Simulation summary

compound; symmetry; case; method; remark; result
monoclinic La-Pt-Ga compound La3Pt8Ga3; C2/m; gap: HSE06, wavelength: 193, period: 40, width: 12, height: 150; Meep, on r²SCAN; -; "polarization extinction ratio (PER) of the wire grid at 193 nm 30.4 dB; TM transmittance of the wire-grid polarizer at 193 nm 49 %"
tetragonal cuprous azide (CuN3); I4_1/amd; -; Meep, on r²SCAN+rVV10 with the gap of HSE06; -; "polarization extinction ratio (PER) of the wire grid at 193 nm 15.5 dB; TM transmittance of the wire-grid polarizer at 193 nm 32 %"
monoclinic PrSr2SbO6; P2_1/c; -; Meep, on r²SCAN with the gap of HSE06; -; "polarization extinction ratio (PER) of the wire grid at 193 nm 8.6 dB; TM transmittance of the wire-grid polarizer at 193 nm 52 %"
monoclinic mercury(II) orthoarsenate (Hg3(AsO4)2); P2_1/c; -; Meep, on r²SCAN with the gap of HSE06; -; "polarization extinction ratio (PER) of the wire grid at 193 nm 18.0 dB; TM transmittance of the wire-grid polarizer at 193 nm 39 %"
orthorhombic dicalcium lead tetraoxide (Ca2PbO4); Pbam; -; Meep, on r²SCAN with the gap of HSE06; -; "polarization extinction ratio (PER) of the wire grid at 193 nm 12.2 dB; TM transmittance of the wire-grid polarizer at 193 nm 50 %"
monoclinic cadmium cobalt oxide (Cd2Co3O8); C2/m; -; Meep, on r²SCAN with the gap of HSE06; -; "polarization extinction ratio (PER) of the wire grid at 193 nm 25.6 dB; TM transmittance of the wire-grid polarizer at 193 nm 28 %"
orthorhombic AlCuSeS; I2_12_12_1; -; Meep, on r²SCAN with the gap of HSE06; -; "polarization extinction ratio (PER) of the wire grid at 193 nm 32.9 dB; TM transmittance of the wire-grid polarizer at 193 nm 24 %"
trigonal barium gallium hydride (BaGa2H2); P-3m1; -; Meep, on r²SCAN; -; "polarization extinction ratio (PER) of the wire grid at 193 nm 11.5 dB; TM transmittance of the wire-grid polarizer at 193 nm 25 %"
monoclinic calcium silver oxide (Ca2AgO3); C2/m; -; Meep, on r²SCAN with the gap of HSE06; -; "polarization extinction ratio (PER) of the wire grid at 193 nm 9.0 dB; TM transmittance of the wire-grid polarizer at 193 nm 56 %"
cubic cesium vanadium chloride (Cs2VCl6); Fm-3m; -; Meep, on r²SCAN with the gap of HSE06; -; "polarization extinction ratio (PER) of the wire grid at 193 nm 15.0 dB; TM transmittance of the wire-grid polarizer at 193 nm 36 %"
trigonal GeSiO4; P3_121; -; Meep, on r²SCAN with the gap of HSE06; -; "polarization extinction ratio (PER) of the wire grid at 193 nm 0.0 dB; TM transmittance of the wire-grid polarizer at 193 nm 97 %"
olivine Mn2GeS4; -; -; Meep, on r²SCAN with the gap of HSE06; -; "polarization extinction ratio (PER) of the wire grid at 193 nm 34.6 dB; TM transmittance of the wire-grid polarizer at 193 nm 23 %"
orthorhombic Ca7Ge3N2; Cmmm; -; Meep, on r²SCAN; -; "polarization extinction ratio (PER) of the wire grid at 193 nm 7.6 dB; TM transmittance of the wire-grid polarizer at 193 nm 21 %"
orthorhombic La-Ag-Ga compound LaAg4Ga2; Cmmm; gap: HSE06, wavelength: 193, period: 100, width: 30, height: 150; an index that was given by hand; with an index that was given by hand; "polarization extinction ratio (PER) of the wire grid at 193 nm 11.7 dB; TM transmittance of the wire-grid polarizer at 193 nm 23 %; film refractive index at 193 nm 1.23; Im(ñ) of the film at 193 nm 1.42"
orthorhombic Mn-Fe compound Mn3Fe5; Cmmm; -; Meep, on r²SCAN; -; "polarization extinction ratio (PER) of the wire grid at 193 nm 11.5 dB; TM transmittance of the wire-grid polarizer at 193 nm 24 %"
tetragonal Mg-Ga compound Mg2Ga5; I4/mmm; -; Meep, on r²SCAN; -; "polarization extinction ratio (PER) of the wire grid at 193 nm 4.5 dB; TM transmittance of the wire-grid polarizer at 193 nm 27 %"